Simulation summary

[DFT-PBEsol] hexagonal tantalum ruthenium nitride (Ta2RuN3) (No. 189): DOS within ~0.2 eV of E_F = 0.421 states/eV per atom
[vdW-DF-C09] Ba2RuTaO6 (Fm-3m): total magnetic moment per atom = 0.09 μB/atom
[DFT-PBE] monoclinic HfTi5CN5 (No. 8), +1% uniaxial deformation along [100]: DOS within ~0.4 eV of E_F = 0.367 states/eV per atom, strain energy E_s = 1.385 meV per atom, uniaxial stress (+ tensile, − compressive) = 4.566 GPa
[DFT-PBEsol] V2CN (P-3m1): DOS within ~0.2 eV of E_F = 0.816 states/eV per atom, electron spin polarization in an energy window around E_F = -8.01 %, maximum local spin moment = 0.308 Bohr magnetons
[DFT-PBEsol] L10 NiPd (No. 123): total magnetic moment per atom = 0.54 μB/atom
[SevenNet-0 (machine-learned potential)] NaCo5O3F5 (Cm), +1.5% uniaxial strain along [010] (remark: not the ground state): V/N = 12.2 A^3/atom
[PET-OMat-S (machine-learned potential)] Al8As5Sb3 (Cm): formation enthalpy = -0.33 eV atom⁻¹
[TPSS] hexagonal InPbNH2 (No. 187) (remark: doubtful: it includes the strain energy of another functional's geometry): formation enthalpy = 0.62 eV atom⁻¹
[PET-MAD-S 1.6 (machine-learned potential)] Zr2N2S (P63/mmc), +2.25% shear strain between [1-100] and [11-20]: strain energy E_s = 1.030 meV per atom, σ_shear = 1.055 GPa
[MACE-MPA-0 (machine-learned potential)] tetragonal aluminum vanadate (AlVO4) (No. 113), P = 8 GPa: V/N = 9.4 A^3/atom
[DFT-PBEsol] tetragonal lead titanium tantalum oxide (Pb2TiTaO6) (No. 123): mass per unit volume = 9.686 g/cm3, average distance from each atom to its closest neighbor = 2.132 Å, a = 3.985 Å, lattice parameter c = 7.979 Å, average nearest-neighbor distance at the 12-coordinate Pb site = 2.823 Å
[DFT-PBEsol] hexagonal titanium molybdenum nitride (TiMoN2) (No. 187): V/N = 11.1 A^3/atom